Simulation summary

Formula	Space group	Theory	Remark	Enthalpy of mixing ΔH_mix from the R3m end members Sc2Se2Te and Sc2S2Te [meV atom⁻¹]
Sc4SeS3Te2	Cm, monoclinic	TM	doubtful: it includes the strain energy of another functional's geometry	5.831
Sc2SeSTe	Cm, monoclinic	TM	doubtful: it includes the strain energy of another functional's geometry	6.656